Computed values

Crystal	Symmetry	System	Method	Remark	Result
a-HfO₂ carrying 6.7 OH nm⁻², 3.3 nm⁻² of which were then replaced by Br	-	recoil ejection of Hf from the surface, one trajectory following a 22.43 eV push of Hf directly away from the surface along its normal, 5 Hf-O and 2 Hf-Br bonds holding it, 3.55 Å beneath the uppermost atom, 1.19 nm² cell at 0 K	r2SCAN molecular dynamics	may be off, as the trajectory didn't conserve energy well; a learned potential made the glass	change in potential energy ΔU at t = 98.22 fs 13.29 eV; change in potential energy ΔU at t = 122.08 fs 12.35 eV; change in potential energy ΔU at t = 154.51 fs 14.37 eV; change in potential energy ΔU at t = 201.05 fs 14.25 eV; change in potential energy ΔU at t = 253.46 fs 14.79 eV; change in potential energy ΔU at t = 296.09 fs 15.01 eV
interphase-boundary diffusion of Ru along the coincidence-matched Cu(111)/Ti(0001) interface	-	near-coincidence match 4:3, rotated through 30°, Ti layer strained in plane by -0.6% and -0.6%	r2SCAN	this method missed its lab check; an idealized interface; metastable, as the host can rebuild around the defect	E(Ru_Cu + V_Cu pair) − E(most stable Ru state there) 0.47 eV
A-type La₂O₃	-	defect pair of silicon substituting for lanthanum and zirconium substituting for lanthanum, charge +1, spin 1/2, about Cs symmetry, nucleus: O with 1 Zr at 2.04 Å and 3 La at 2.42 to 2.47 Å, 2.04 Å from the atom with the most spin, mean of 2 alike	r2SCAN on HSE06 geometries	this charge is never the stable one	oxygen-17 quadrupole coupling constant (QCC) -0.54 MHz; net spin within the atom's Voronoi cell 0.060 electrons
AlAs	F-43m, No. 216	shear plane (111), shear direction [11-2], isotropic tension held at 2 GPa, remaining stresses relaxed, with the hydrostatically expanded crystal as the stress and strain reference	r2SCAN	-	shear stress (true) at 21% applied shear strain 5.23 GPa; shear stress (true) at 24.5% applied shear strain 5.73 GPa; shear stress (true) at 28% applied shear strain 6.17 GPa; shear stress (true) at 31.5% applied shear strain 6.57 GPa; shear stress (true) at 35% applied shear strain 6.87 GPa; shear stress (true) at 38.5% applied shear strain 7.07 GPa
the aqueous oxidation of the Si-Si bond of Si(OH)2-Si on an edge of a ten-atom cage cut from silicon and capped with H, as on a (100) face (a cluster model of silicon) by H2O2 with HCl	-	3 further explicit waters, etchant at 1 mol/L, its parts already together, multistep oxidation	ωB97M-V/C-PCM//B3LYP-D4	this method missed its lab check; the change with temperature is unreliable	log10 of the Eyring rate constant per bond (s⁻¹) at 80 °C and 1 M preassociated etchant -3.0
a-GaZnO (Ga:Zn = 1:1)	-	O atom (neighbours Ga at 1.81 Å (which has 4 O), Zn at 1.87 Å (3 O), Zn at 1.93 Å (4 O); 3.08 Å from the defect) at an O vacancy (charge +2; the missing O was bonded to 3 Ga; nearest metals Ga at 1.8 Å, Ga at 2.2 Å, Ga at 2.5 Å, Zn at 2.9 Å and Zn at 3.8 Å), spectrum broadened by 1 eV, photon energies calibrated using the experimental ZnO peak	r2SCAN with half a core hole	not checked against measurements; a learned potential made the glass; includes a lasting rearrangement of the glass	cross section at the 1st of 4 maxima in the O K-edge NEXAFS spectrum 1.18 Mb; O K-edge XAS peak cross-section (peak 2 of 4) 0.75 Mb; σ_abs at the 3rd of 4 O K-edge peaks 0.59 Mb; O K-edge absorption cross section at the 4th of 4 peaks 0.50 Mb
clean Si0.5Ge0.5(001)-2×1, strained to the lattice of Si (−2.0%)	-	reaction SiH3CH3(g) → SiH2CH3* + H* (dissociative adsorption; SiH2CH3 goes to the Ge atom and H to the Si atom) at the two atoms of one dimer (bare Si and bare Ge), 2.36 nm² cell	transition-state theory on rev-vdW-DF2//r2SCAN+rVV10	r2SCAN+rVV10 missed its lab check on barriers; one random arrangement of the alloy	log10 r (r in s⁻¹ per free site), from the gas phase at 1 Torr and 400 °C 2.3; log10 r (r in s⁻¹ per free site), from the gas phase at 1 Torr and 600 °C 2.3; log10 r (r in s⁻¹ per free site), from the gas phase at 1 Torr and 800 °C 2.4; log10 r (r in s⁻¹ per free site), from the gas phase at 1 Torr and 1000 °C 2.5; log10 k_ads→TS (k in s⁻¹) at 400 °C 9.3; log10 k_ads→TS (k in s⁻¹) at 600 °C 10.1
alpha-quartz SiO₂	-	defect pair of phosphorus substituting for silicon and a silicon vacancy, net spin moment: 1 μB for charge -2, 0 μB for charge -3, metastable defect configuration for charge -3	HISS	one charge is never the lowest (negative U); an unsure charge correction; one vibration describes it poorly; such barriers missed their lab check, and real ones can be far lower	classical e⁻ capture barrier (CCD curve crossing, q_initial = -2) 0.13 eV; Marcus barrier for conduction-band electron capture by the -2 charge state 0.21 eV